Simulation summary

formula & space group & system & method & remark & result \\
\hline
Ca4Zr3TaN8 & R-3m & O dopant on a N site (next to 3 Ca and 3 Zr), substituted fraction x = 1/16 & GGA-PBEsol & - & density of states within about 0.4 eV of the Fermi level 0.165 states/eV per atom \\
Ta3Cu2 & I4/mmm & neutral Ta vacancy (9-fold site), 25-atom supercell & r2SCAN+SOC & - & density of states within about 0.4 eV of the Fermi level 0.645 states/eV per atom \\
Mn3GaN & Pm-3m & Fe dopant on a Ga site, substituted fraction x = 1/7 & HSE & - & density of states within about 0.4 eV of the Fermi level 0.270 states/eV per atom; spin polarisation near the Fermi level -21.31 %; net spin moment of the cell 84.46 μB; largest spin moment on one atom 3.808 μB \\
Sr4PdAu3Zn4 & Pm & - & GGA-PBEsol & - & density of states within about 0.4 eV of the Fermi level 0.542 states/eV per atom; shear modulus (Hill average) 21.29 GPa; Young's modulus (Hill average) 56.92 GPa; highest zone-centre vibration of the computed cell 155.0 cm⁻¹; energy of mixing from SrPdZn and SrAuZn in the Pnma structure 1.098 meV/atom; Poisson's ratio (Hill average) 0.337 \\
Sc2AsSb & P4/mmm & - & GGA-PBEsol & - & density of states within about 0.4 eV of the Fermi level 0.178 states/eV per atom \\
HfV3Al2C2 & P3m1 & neutral vanadium vacancy (site 3 of 3), 32-atom supercell & r2SCAN+SOC & - & density of states within about 0.4 eV of the Fermi level 0.492 states/eV per atom \\
CaLa2In9 & P4/mmm & neutral In vacancy (site 1 of 4), 24-atom supercell & GGA-PBEsol & - & density of states within about 0.4 eV of the Fermi level 0.512 states/eV per atom \\
Zn3GaO4 & I-42m & neutral O vacancy, 32-atom supercell & GGA-PBEsol & - & density of states within about 0.4 eV of the Fermi level 0.106 states/eV per atom \\
CoSn8 & P31m & - & DFT-LDA & - & density of states within about 0.4 eV of the Fermi level 0.582 states/eV per atom \\
MnCo3Al2 & P-3m1 & Zn substituting for Al (site 3 of 3), 1 in 12 & r²SCAN & doubtful & density of states within about 0.4 eV of the Fermi level 0.479 states/eV per atom; spin polarisation near the Fermi level 33.87 %; net spin moment of the cell 26.11 μB; largest spin moment on one atom 3.205 μB \\
Sr3Cu4As4 & P-3m1 & Ba dopant on a Sr site (site 2 of 2), substituted fraction x = 1/9 & DFT-LDA & - & density of states within about 0.4 eV of the Fermi level 0.379 states/eV per atom \\
Ca2Pd3AgSb4 & P-4m2 & neutral Ca vacancy, 30-atom supercell & GGA-PBEsol & - & density of states within about 0.4 eV of the Fermi level 0.444 states/eV per atom \\
Ta2Nb2MoP5 & P-6m2 & Bi substituting for Ta, 1 in 6 & r2SCAN-L & - & density of states within about 0.4 eV of the Fermi level 0.371 states/eV per atom \\
PuPt2Si2 & Cmme & Al dopant on a Si site (4-fold site), substituted fraction x = 1/12 & GGA-PBEsol & not the ground state & density of states within about 0.4 eV of the Fermi level 1.768 states/eV per atom; spin polarisation near the Fermi level 70.60 %; net spin moment of the cell 31.95 μB \\
alpha-MoB2 & - & Y dopant on a Mo site, substituted fraction x = 1/8 & r2SCAN+SOC & - & density of states within about 0.4 eV of the Fermi level 0.424 states/eV per atom \\
Ba2PtZn3Ga4 & P-4m2 & neutral native Ba interstitial, 30-atom supercell & HSE & - & density of states within about 0.4 eV of the Fermi level 0.416 states/eV per atom \\